Simulation summary

compound  symmetry  case  functional  remark  result  experiment
zinc-blende GaAs  F-43m  (110) surface, 4.1 Å thick film  PBEsol+D3(BJ)+SOC  -  E_vac − E_CBM 3.8 eV  electron affinity 4.07 eV (single crystal, (110) face, photoelectric threshold minus gap)
GaAlNAs  Pmm2  C_N center, 1 out of 8  r²SCAN  -  substitution energy E_sub 1.9 eV  -
In3AlGa2Se6  -  nanosheet  PET-MAD-S 1.6 (machine-learned potential)  -  formation energy per atom -0.7 eV/atom  -
YScN2  P4/mmm  (110) surface, 7.0 Å thick film  LDA  doubtful: it includes the strain energy of another functional's geometry  specific surface energy 1.3 J m⁻²  -
Ta3Ge4Si2  C222  (001) surface, 6.7 Å film  PBEsol  -  average nearest-neighbor distance 2.630 Å; slab thickness between the outermost nuclei 4.670 Å; shortest interatomic contact 2.533 Å  -
MnP-type PdGe  -  -  PBE  -  near-Fermi-level density of states (DOS, window half-width ≈ 0.4 eV) 0.292 states/eV per atom  -
SrMgF4  P4/mmm  -  PBE  -  lattice parameter along the a axis 3.812 Å; unit-cell parameter c 5.586 Å; volumetric mass density 3.844 g cm⁻³; average nearest-neighbor distance 2.305 Å; mean Mg–neighbor distance (8 nearest neighbors) 2.274 Å  SrMgF4 (Cmcm): density 3.9 g/cm³ (X-ray density, X-ray powder diffraction)
fcc Ac  -  (110) surface, 11.7 Å thick film  PBEsol  doubtful  near-Fermi-level density of states (DOS, window half-width ≈ 0.2 eV) 1.578 states/eV per atom  -
CoNiGeSi  P2_1/m  -  SevenNet-0 (machine-learned potential)  -  wavenumber of the lowest-lying optical phonon at the Brillouin zone centre (negative if imaginary) 98.05 cm^-1  -
Pt3TeS3Se2  Cm  -  PBE+D3(BJ)  doubtful  near-Fermi-level density of states (DOS, window half-width ≈ 0.4 eV) 0.232 states/eV per atom  -
cubic BaCl2  Fm-3m  (111) surface, 12.8 Å film  PBE  -  specific surface energy 0.2 J m⁻²  -
SnSiO4  P321  -  PBE  -  formation energy per atom -1.9 eV/atom  -